Simulation summary

Within r2SCAN + transition-state theory, amorphous indium hafnium oxide (In:Hf = 5:1 in atomic ratio) with interstitial hydrogen (structure 1, 155 atoms per cell) (remark: a learned potential made the glass; not checked against measurements) is found to have a ratio of the proton's diffusivity to the deuteron's (at 100 °C) of 4.9, a ratio of the proton's diffusivity to the deuteron's (at 200 °C) of 3.1, a ratio of the proton's diffusivity to the deuteron's (at 300 °C) of 2.4 and a ratio of the proton's diffusivity to the deuteron's (at 400 °C) of 2.0.